Q: What does SevenNet-0 (machine-learned potential) give for tetragonal Co3CuAl4 in #123?
A: The volume is 12.1 Å³/atom.

Q: What does WC give for rhombohedral Y2OH4 in #166?
A: The calculated band gap is 0.83 eV.

Q: What does LDA give for tetragonal ordered In0.5Al0.5Sb in #115 (P = 1 GPa)?
A: The volume is 30.7 Å³/atom.

Q: What does r2SCAN give for tetragonal ordered CaSe0.8Te0.2 in #87?
A: The volume is 27.4 Å³/atom.

Q: What does PBEsol give for InBiTa2O8 in P-1 (-0.8% biaxial strain in the (001) plane) (remark: without LO-TO splitting)?
A: The top optical phonon is 855 cm-1.

Q: What does r2SCAN give for rhombohedral CdAlAsTe in #160?
A: The volume is 28.2 Å³/atom.

Task: estimate the PET-OMat-S+D3(BJ) (machine-learned potential) result for orthorhombic CuGaSeTe in #24 (ε_biax = +1.6% in the (100) plane) (remark: without LO-TO splitting).
Answer: top optical phonon 221 cm-1

Task: estimate the r2SCAN result for cubic Nb4Rh4Bi3Sb in #215.
Answer: volume 20.7 Å³/atom

Q: What does r2SCAN give for rhombohedral Y2LuAlO6 in #148 (ε_biax = -1% in the (10-10) plane)?
A: The lowest optical phonon at the zone centre (negative if imaginary) is 138.2 cm⁻¹, the mean electronic relative permittivity is 4.011 and the long-wavelength refractive index (mean over directions) is 2.003.

Q: What does PBEsol give for orthorhombic Rb2PdS2 in #71 (-0.5% [100] uniaxial strain)?
A: The energy relative to the unstrained cell is 0.183 meV/atom and the uniaxial stress, positive in tension is -0.457 GPa.

Task: estimate the AM05+SOC result for RbCaAt3 in P63/mmc.
Answer: volume 50.3 Å³/atom

Task: estimate the r2SCAN result for trigonal Ag3AuInSn in #156.
Answer: density 10.66 g/cm³, mean distance to the nearest neighbour 2.883 Å, lattice constant a 4.790 Å, lattice constant c 5.908 Å and mean distance from the Ag site to its first shell of neighbours 3.084 Å

Q: What does LDA give for TiSiC2 in P-4m2?
A: The energy of formation is -0.01 eV/atom.

Q: What does AM05 give for Al3B3As4Sb2 in P3m1 (-0.75% biaxial strain in the (0001) plane)?
A: The volume is 19.6 Å³/atom.

Task: estimate the LDA result for Ca3FeCu2O6 in C2/m.
Answer: density of states within about 0.4 eV of the Fermi level 0.309 states/eV per atom, spin polarisation near the Fermi level -58.20 % and largest spin moment on one atom 2.612 μB

Q: What does r2SCAN give for monoclinic K2CaI4 in #12 (remark: doubtful)?
A: The mean electron mass is 0.75 m_e.

Q: What does HSE06+D3 give for GeCl3 in R-3?
A: The density is 2.255 g/cm³, the mean distance to the nearest neighbour is 2.122 Å, the lattice constant a is 6.477 Å, the lattice constant c is 21.77 Å and the mean distance from the Ge site to its 3 nearest neighbours is 2.122 Å.

Q: What does PBEsol give for SrMn2P2 in P-3m1?
A: The net moment is 0.69 μB/atom.

Task: estimate the r2SCAN result for tetragonal RuNiAgAl2 in #107 (ε_biax = +1.5% in the (001) plane) (remark: doubtful: the average over energy may be far from the value at the Fermi level itself, and can even change the other way).
Answer: density of states within about 0.2 eV of the Fermi level 0.384 states/eV per atom

Task: estimate the PBEsol result for orthorhombic TiGeO4 in #65 (+1.5% [001] uniaxial strain).
Answer: calculated band gap 1.15 eV

Task: estimate the r2SCAN result for Cd2Pb2SeTe3 in R3m.
Answer: hole mass (harmonic mean over directions) 0.721 m_e

Task: estimate the r2SCAN result for hexagonal Zn2SbTe in #187.
Answer: density of states within about 0.2 eV of the Fermi level 0.350 states/eV per atom, Drude plasma energy (mean over directions) 5.515 eV, Drude plasma energy (in the basal plane) 6.196 eV, Drude plasma energy (along c) 3.805 eV, resistivity times mean free path, ρλ (mean over directions) 15.65 10⁻¹⁶ Ω m² and resistivity times mean free path, ρλ (in the basal plane) 12.21 10⁻¹⁶ Ω m²

Q: What does optB86b-vdW give for orthorhombic In3Al2P3As2 in #44 (ε_biax = +2% in the (001) plane)?
A: The energy relative to the unstrained cell is 5.385 meV/atom and the mean in-plane stress, positive in tension is 1.713 GPa.

Task: estimate the PBEsol+SOC result for tetragonal MoCo4Al3 in #123.
Answer: net moment 0.38 μB/atom

Q: What does rev-vdW-DF2 give for rhombohedral Pb4HgSe2Te3 in #160?
A: The calculated band gap is 0.36 eV.

Q: What does PBEsol give for trigonal ordered AlAs0.75Sb0.25 in #156?
A: The transverse speed of sound in a polycrystal is 2.995 km/s and the elastic Debye temperature is 342.7 K.

Q: What does HSEsol give for FrCs3I4 in Cmmm (on the lattice of FrCs3Br4)?
A: The calculated smallest direct gap is 4.910 eV.

Q: What does MACE-MPA-0 (machine-learned potential) give for cubic TiCr2 in #227 (ε_biax = -3% in the (001) plane) (remark: without LO-TO splitting)?
A: The top optical phonon is 371 cm-1.

Task: estimate the HSE06 result for cubic PbZn3Se4 in #215.
Answer: calculated smallest direct gap 2.301 eV

Q: What does r2SCAN give for rhombohedral Y2SiS in #166?
A: The elastic constant C13 is 49.25 GPa, the elastic constant C33 is 131.9 GPa, the elastic constant C44 is 65.10 GPa, the Poisson's ratio (Hill average) is 0.241, the longitudinal speed of sound in a polycrystal is 5.673 km/s and the transverse speed of sound in a polycrystal is 3.314 km/s.

Q: What does PBEsol give for orthorhombic LuZnAl in #74 (remark: doubtful: the average over energy may be far from the value at the Fermi level itself, and can even change the other way)?
A: The density of states within about 0.2 eV of the Fermi level is 0.648 states/eV per atom.

Q: What does HSE06 give for rhombohedral ScIn3AlN5 in #160?
A: The lattice constant a is 3.421 Å, the lattice constant c is 42.11 Å, the density is 5.676 g/cm³, the mean distance to the nearest neighbour is 2.060 Å, the shortest distance from Al to its first shell of neighbours is 1.875 Å and the longest distance from Al to its first shell of neighbours is 2.050 Å.